Crystal; Space group; Case; Functional; Result
PdAuAg; C2; -; HSE06; density of states within about 0.2 eV of the Fermi energy 0.234 states/eV per atom
NiPS; P2_1/c; (001) surface, 10.9 Å thick film; PBEsol; E_vac − EF 5.10 eV
Ag2HgGeTe3S; P1; -; r²SCAN; "mass per unit volume 6.320 g/cm³; mean distance to the closest neighbouring atom 2.522 angstrom; cell parameter a 6.218 angstrom; unit-cell edge length b 6.324 angstrom; unit-cell edge length c 7.428 angstrom; average distance from Te to its 4 nearest neighbors 2.769 angstrom"
Lu2ZrTiO7; Imma; -; revTPSS; cell volume per atom 11.8 A^3/atom
In12C2PN3; P1; -; PET-MAD-S 1.6 (machine-learned potential); bulk modulus 77 GPa
Pt3Pd7; C2/m; (100) surface, 6.9 Å film; PBEsol; E_vac − EF 4.95 eV
NaAlSe2; I-42d; (110) surface, 9.4 Å thick film; PBEsol+D3; theoretical bandgap 2.71 eV
TaSn; -; (001) film, about 11 Å thick; r²SCAN; density of states within about 0.2 eV of the Fermi energy 0.432 states/eV per atom